r²SCAN predicts that Pt3Mg3Sc in Cmmm has a volume per atom of 18.2 Å^3/atom.
r2SCAN+rVV10 predicts that Bi4InAg3Sr2 in P-4m2 has a volume per atom of 29.4 Å^3/atom.
r2SCAN+rVV10 predicts that HoLaH2I4 in P-6m2 has a volume per atom of 28.0 Å^3/atom.
r²SCAN predicts that Zn5Pd2Ba5 in C2/m has a volume per atom of 31.5 Å^3/atom.
r2SCAN+rVV10 gives ScDySb in P4/nmm a volume per atom of 25.2 Å^3/atom.
r²SCAN gives BiPd12Sc3 in P4/mmm a volume per atom of 16.1 Å^3/atom.
r²SCAN predicts that V2PuHgO8 in C2/m has a volume per atom of 16.9 Å^3/atom.
r2SCAN+rVV10 predicts that LiPb2InBr6 in R3 has a volume per atom of 33.3 Å^3/atom.